Calculated properties

thermal ALD of MoSi2 on Si-terminated hexagonal MoSi2(10-11) from MoF6, then SiH3CH3, doses: 10 Pa for 2 s then 100 Pa for 10 s, with 5 s purges by a mean-field microkinetic model on optB88-vdW//rev-vdW-DF2 (worse than guessing on published processes) (remark: this model missed its lab check; some by-products' volatility is assumed; saturation is unsure, as dense layers rebuild the surface; no growth of MoSi2; that may be false, as this functional puts deposition too far uphill) -> net Mo deposition per ALD cycle at 100 °C 0.084 atoms/nm², net Si deposition per ALD cycle at 100 °C -0.012 atoms/nm²